We ran PBEsol on rescaled r2SCAN geometries (VASP) on C on Ge's site at the extrinsic stacking fault on (111) in Ge [Fd-3m] (charge 0, relative to its site in the bulk) (remark: not checked against measurements) and found that its site energy (1.2 Å from the fault's middle, in cubic stacking) is -0.003 eV, its site energy (2.0 Å from the fault's middle, in hexagonal stacking) is 0.025 eV and its site energy (5.3 Å from the fault's middle, in cubic stacking) is -0.011 eV.